Calculated properties

formula	symmetry	case	method	remark	result
polar orthorhombic (Pca21) Hf0.75Zr0.25O2 with Y on 12.5% of the cation sites and compensating vacancies on 3.12% of the O sites	-	stress-free, one quasi-random Hf21Zr7Y4O62 cell, single domain, axis 1 the long one and 3 along the polarization as counted from fluorite	DFT-LDA	not checked against measurements	stiffness matrix element C44 73 GPa; stiffness matrix element C55 69 GPa; stiffness matrix element C66 101 GPa
Zn$_{2}$SnO$_{4}$ (P$_{4122}$) with 25% of the Sn sites occupied by Si (3.1×10²¹ cm⁻³)	-	periodic array of neutral dopants, at the undoped r2SCAN lattice, no spin-orbit coupling	LAK on r2SCAN geometries	not checked against measurements	ΔE$_{VBM}$ (doped minus undoped, host cores aligned) 0.083 eV; remaining spectral weight at the top of the valence band 93 %; Si-projected weight of the valence-band edge 0.1 %; doping-induced conduction band edge shift (aligned at the host cores) 0.065 eV; spectral weight retained by the conduction band edge 99 %; Si share of the CB edge 2.9 %
Ti(N(CH3)2)3Cp adsorbed on N/Ti-terminated TiN(100)	-	-	rev-vdW-DF2	-	ΔE$_{ZPE}$,ads 0.07 eV; net QTAIM charge on the adsorbate -0.68 e; ΔΦ upon adsorption (1 adsorbate per 1.34 nm²) -0.30 eV
hydroxylated α-Al$_{2}$O$_{3}$(0001) with 15.3 bridging OH/nm²	-	reaction O-Co(C5H5)* + H2O → O-Co(OH)* + CpH (co-reactant's ligand exchange; following O-H* + CoCp2 → O-Co(C5H5)* + CpH; the grafted Co is bonded to one O and two OH of the surface), 1.37 nm² cell	HSE06-D3(BJ)//r2SCAN+rVV10	not checked against measurements; the reference surface isn't in its lowest form; the reference surface relaxed to a lower form; the surface rearranged as it relaxed	E$_{ads}$ of the unreacted molecule (negative = bound) -0.65 eV; energy change on going from the separated reactants to the separated products 0.86 eV; reaction energy ΔE, separated reactants → adsorbed products (before desorption) 0.42 eV; desorption energy of the gaseous product 0.43 eV
diffusion of the interstitial B along the (112)[1-10] symmetric tilt grain boundary in C11b MoSi2	-	-	RPBE	not checked against measurements	segregation energy referenced to the identical defect in bulk MoSi$_{2}$ (negative values favor segregation) -1.37 eV
Ni adatom on bare RuO$_{2}$(110)	-	-	transition-state theory on rev-vdW-DF2	the same calculation in r2SCAN+rVV10 missed its lab check on barriers	site-to-site jump frequency per path along the easiest direction at 25 °C 2.6e+06 s⁻¹; site-to-site jump frequency per path along the easiest direction at 100 °C 4.7e+07 s⁻¹; site-to-site jump frequency per path along the easiest direction at 250 °C 1.2e+09 s⁻¹; site-to-site jump frequency per path along the easiest direction at 400 °C 7.7e+09 s⁻¹
near-interface oxygen vacancy in a-Hf$_{0.5}$Zr$_{0.5}$O$_{2}$/a-SiO$_{2}$	-	2.7 Å into the amorphous Hf0.5Zr0.5O2 from interface 1, total charge +1, reaction: H in the O vacancy → the vacancy + H on a nearby anion	r2SCAN + transition-state theory with a kT/h prefactor	one path at one site in one model; not checked against measurements	log10 of the ZPE-corrected forward rate constant in s⁻¹ at 125 °C -27.0; log10 of the ZPE-corrected forward rate constant in s⁻¹ at 400 °C -10.5; base-10 logarithm of the reverse rate constant (s⁻¹) including zero-point energy at 125 °C 9.8; base-10 logarithm of the reverse rate constant (s⁻¹) including zero-point energy at 400 °C 11.3
uncoated rutile-phase TiO$_{2}$(110)	-	ordered monolayer of the carboxylic acid C19H38O2 (R-COOH → RCOO* + H*, R = octadecyl, H* on a surface anion), 5.23 molecules per nm², 2 per cell	BEEF-vdW on rev-vdW-DF2 geometries	this kind of calculation missed its lab check; sensitive to the slab's thickness; such changes were mostly too negative; not every molecule is bonded to the surface; protons moved, so the layer isn't quite the equation's product	ΔΦ (vacuum level shift, no band bending) -2.01 eV
wurtzite GaN	-	defect pair of iron on the gallium site and lithium on the gallium site (Fe$_\text{Ga}$–Li$_\text{Ga}$), charge -2, spin 5/2, about Cs symmetry, nucleus: Fe with 4 N at 1.88 to 2.02 Å, part of the defect and with the most spin	PBEsol on HSE06 geometries	transition-metal guests' couplings missed their lab check; the orbital term is left out, and may be large	⁵⁷Fe isotropic HFC constant -9.88 MHz; iron-57 axial hyperfine constant (A∥ − A$_{iso}$)/2 -0.28 MHz
amorphous Zr2Al2O7	-	one Ar atom, at one cell's lowest site, centred 1.58 Å from the nearest atom of the undisturbed glass, closest contact Ar to O 2.54 Å	r2SCAN on r2SCAN+rVV10 geometries	not checked against measurements; a learned potential made the glass; bonds of the glass change	insertion energy (from the gas phase, negative when bound) 2.44 eV
monoclinic HfO$_{2}$	-	defect pair of strontium on the hafnium site and an interstitial lithium atom (Sr$_\text{Hf}$–Li$_\text{i}$), net spin 1 μB at charge +2 and 0 μB at charge +1	DD-r2SCAN	such values missed their lab check	energy of the effective phonon mode at charge +2, 1D configuration coordinate for the +2/+1 transition 28 meV; Franck–Condon shift d$_{FC}$ in charge state +1, from the geometry of charge state +2 1.43 eV; electron–phonon coupling strength (Huang–Rhys factor) in charge state +1, from the geometry of charge state +2 43; energy of the effective phonon mode at charge +1, 1D configuration coordinate for the +2/+1 transition 29 meV; full width at half maximum of the emission band at 0 K for electron capture at charge +2 0.56 eV
amorphous In-Ga-Zn oxide (In:Ga:Zn = 2:3:1)	-	O atom (neighbours Zn at 1.89 Å (which has 4 O), Ga at 2.06 Å (5 O), In at 2.12 Å (6 O), In at 2.14 Å (6 O)), defect-free, quenched sample 1, rearranged to a lower form, 1 eV broadening, energy scale calibrated to ZnO's measured peak	r2SCAN with half a core hole	not checked against measurements; a learned potential made the glass	absolute height of the 1st of 2 peaks in the oxygen K-edge absorption spectrum 1.08 Mb; absolute height of the 2nd of 2 peaks in the oxygen K-edge absorption spectrum 0.95 Mb
HfO2 on In-terminated InP(001)	-	O atom (bonded to 1 H at 0.97 Å, 2 In at 2.30 to 2.32 Å and 1 Hf at 2.50 Å; bonded to the added H; 0.3 Å into the amorphous HfO2 from the interface) at interstitial H (charge +1; at the interface) in a stack	r2SCAN ΔSCF on HSE06 geometries	atoms' shifts narrowly missed their lab check; one small model of the interface	O 1s core-electron binding energy shift (ΔCEBE), zeroed at the interior average of the amorphous HfO$_{2}$ film without the defect 1.66 eV
non-crystalline Ga-Zn oxide of metal composition Ga:Zn = 2:1	-	O atom (bonded to 2 Ga and 1 Zn at 1.79 to 1.98 Å), defect-free, quenched sample 7	LAK on r2SCAN geometries	such values missed their lab check; a learned potential made the glass	¹⁷O QCC (C_Q) 5.42 MHz
Si-I	-	defect pair of a substitutional bismuth dopant and a substitutional carbon dopant (Bi$_\text{Si}$–C$_\text{Si}$), charge 0, spin 1/2, about C3v symmetry, nucleus: Si with 4 Si at 2.35 to 2.36 Å, 3.45 Å from the atom with the most spin, mean of 3 alike	HSE06 hybrid DFT	-	integrated spin magnetization in the atom's Voronoi volume 0.013 electrons; PAW-sphere s spin population of the atom 0.001 electrons; PAW-sphere p spin population of the atom 0.002 electrons; integrated d spin density inside the atomic PAW sphere 0.001 electrons
4H-SiC	-	defect pair of boron on the carbon site and phosphorus on the carbon site (B$_\text{C}$–P$_\text{C}$), 4H polytype, charge +1, spin 1/2, on the quasi-cubic site of C and the quasi-cubic site of C, about C1 symmetry, nucleus: Si with 3 C at 1.88 to 1.89 Å and 1 B at 1.94 Å, 1.94 Å from the atom with the most spin, mean of 2 alike	HSE06 hybrid DFT	the isotropic part lacks core polarization	²⁹Si A-tensor principal component of least magnitude 17.5 MHz; ²⁹Si hyperfine parameter A$_{2}$ (principal values ordered by magnitude) 18.2 MHz; largest-magnitude principal value of the ²⁹Si hyperfine tensor 19.2 MHz
non-crystalline Ga-Zn oxide of metal composition Ga:Zn = 5:1	-	H atom (neighbours Ga at 1.70 Å (which has 3 O), Ga at 1.74 Å (3 O); nearest O at 2.65 and 2.74 Å) at an O vacancy holding one H (charge +1; as H on metal; the missing O was bonded to 2 Ga and 1 Zn; nearest metals Ga at 2.0 Å, Ga at 2.0 Å, Zn at 2.6 Å, Ga at 3.1 Å and Ga at 3.3 Å)	HSE06 on r2SCAN geometries	such values missed their lab check, which had only other elements; a learned potential made the glass	²H NMR quadrupolar coupling parameter C_Q 0.063 MHz; η (EFG) 0.46
layered hexagonal phase of AlN containing strontium at 12.5% and titanium at 12.5% of the cation sites, constrained to stay flat	-	stress-free, one quasi-random Al36Sr6Ti6N48 cell	r2SCAN meta-GGA	not checked against measurements	E − E$_{wz}$ 223.8 meV per formula unit
V_N–F complex near the Si$_{3}$N$_{4}$/polar GaN interface	-	6.0 Å into the GaN from interface 2, the N face, (000-1), of GaN against Si3N4	HISS	one site in one model; a metastable level in HSE06; the same calculation in HSE06 missed its lab check	(+2/+1) charge transition level above the VBM of GaN 3.35 eV; (+1/0) charge transition level above the VBM of GaN 2.77 eV
NbC	#225	rhodium diffusing by the vacancy mechanism, on C's site, paired with a vacancy of C	optB86b-vdW on r2SCAN geometries	the same calculation in r2SCAN missed its lab check	activation energy of diffusion at a fixed vacancy concentration 2.73 eV
the aqueous cleavage of the B-O bond of B(OH)2-OSi(OH)3 (a cluster model of borosilicate glass) by water	-	6 further explicit waters, in pure water, associative path	ωB97M-V/SMD//B3LYP-D4	this method missed its lab check	overall free-energy barrier ΔG‡ (25 °C, largest climb from the reactants or any earlier minimum) 41.6 kJ/mol; per-bond log10 TST rate (rate in s⁻¹) in water alone at T = 25 °C 5.5
N vacancy near the interface of SiO2 on Si3N4 (model 2)	-	6.3 Å into the amorphous Si3N4 from interface 2, at a site bonded to 3 Si	r2SCAN meta-GGA	one site in one model; the same calculation in HSE06 missed its lab check	E$_{t}$ − E$_{v}$ (0/-1), a-Si$_{3}$N$_{4}$ 2.03 eV
otherwise clean Ge(001)-(2×1) surface	-	reaction AsHC(CH3)3* → AsH* + H* + CH2C(CH3)2(g) (β-hydride elimination; the group's β H atom goes to a surface Ge atom that is two bonds from its site) at the two atoms of one dimer (Ge-AsHC(CH3)3 and Ge-H), 2.56 nm² cell	transition-state theory on r2SCAN+rVV10	not checked against measurements; a lower path may exist	common logarithm of the reaction rate constant over the barrier (s⁻¹) at T = 300 °C -5.9; common logarithm of the reaction rate constant over the barrier (s⁻¹) at T = 400 °C -3.0; common logarithm of the reaction rate constant over the barrier (s⁻¹) at T = 500 °C -0.9
reaction Ni(tmeda)Cl2(g) + SiH(CH3)3(g) → Ni(s) + SiCl2(g) + 7/2 C2H2(g) + 2 HCN(g) + 17/2 H2(g)	-	tmeda: tetramethylethylenediamine	CCSD(T) with measured sublimation enthalpies	-	change in enthalpy on reaction, ΔH, at 298 K 14.57 eV